| crystal | symmetry | case | functional | remark | result |
|---|---|---|---|---|---|
| CsRbPdGe$_2$ | P$\bar{6}$m2, no. 187 | - | DFT-r2SCAN | - | directionally averaged hole effective mass (harmonic mean) 0.553 m_e; isotropic shear modulus μ (Hill approximation) 7.22 GPa; Hill Young's modulus E$_H$ 19.08 GPa; Poisson's ratio (Voigt–Reuss–Hill average) 0.322 |
| Zr$_3$Pt$_2$NiGe$_3$ | P3m1, no. 156 | biaxial ε$_∥$ = +1%, (11$\bar{2}$0) plane | r2SCAN+SOC | - | theoretical lowest direct band-gap energy E$_{dir}$ 1.366 eV |
| Y$_3$Au$_2$Mg$_3$ | P$\bar{6}$2m, no. 189 | - | SG4 | - | volume per atom 24 A^3/atom |
| Ga6SeTe8 | P3m1 | on the lattice of Sb6SeTe8 | r2SCAN+rVV10 | - | average nearest-neighbor distance ⟨d$_{NN}$⟩ 2.826 Å; ⟨d$_{NN}$⟩ (Ga site, 6-fold coordination) 2.918 Å |
| BaPbRuGe$_2$ | I4mm, no. 107 | - | DFT-HSE06 | - | DOS within ~0.2 eV of E$_F$ 0.540 states/eV per atom |
| Ca$_2$Pd$_2$Zn | Immm, no. 71 | strained +5.4% in shear between [010] and [100] | DFT-r2SCAN | - | average nearest-neighbor distance ⟨d$_{NN}$⟩ 2.724 Å; minimum first-shell distance around Ca 3.006 Å; distance from Ca to its farthest first-shell neighbor 3.766 Å |
| Ca$_3$SbBrCl$_2$ | P4/mmm, no. 123 | - | BEEF-vdW | - | volume per atom 32 A^3/atom |
| KAgHgS$_2$ | C2/m, no. 12 | - | DFT-HSE06 | - | theoretical lowest direct band-gap energy E$_{dir}$ 1.213 eV |
| C7H7N5O2S | P-1 | at 3 GPa | DFT (LDA) | - | theoretical bandgap 3.4 eV |
| CS14 | R-3m | +3% biaxial strain in the (0001) plane, other dimensions held | rVV10 | - | conduction-band effective mass 0.52 m_e |
| Ir$_4$In$_3$Pb$_3$ | P2/m, no. 10 | - | DFT-r2SCAN | - | a 5.556 Å; cell parameter along the b axis 4.617 Å; cell parameter along the c axis 8.069 Å; density 13.92 g cm⁻³; average nearest-neighbor distance ⟨d$_{NN}$⟩ 2.759 Å; conventional unit-cell parameter β 90.02 degrees |
| Kr | Fm$\bar{3}$m, no. 225 | - | rVV10 | - | isotropic shear modulus μ (Hill approximation) 2.69 GPa; Hill Young's modulus E$_H$ 6.92 GPa; c$_{11}$ 7.34 GPa; c$_{12}$ 4.39 GPa; c$_{44}$ 4.02 GPa |
| Mn$_6$SiGeC$_2$ | I$\bar{4}$2m, no. 121 | +3% equibiaxial strain in (001), other strain components zero | DFT-PBEsol | doubtful | theoretical bandgap 0.0 eV |
| CaIn2GeO6 | R-3 | - | DFT-r2SCAN | - | bulk modulus B 107 GPa |
| CsCl-type CoSi | Pm-3m | -3% biaxial strain in the (001) plane | GW (G0W0@PBEsol) | - | DOS within ~0.2 eV of E$_F$ 0.576 states/eV per atom; spin polarization near the Fermi level -16.82 % |
| SrHF | P4/nmm | - | GAM | - | theoretical lowest direct band-gap energy E$_{dir}$ 2.834 eV |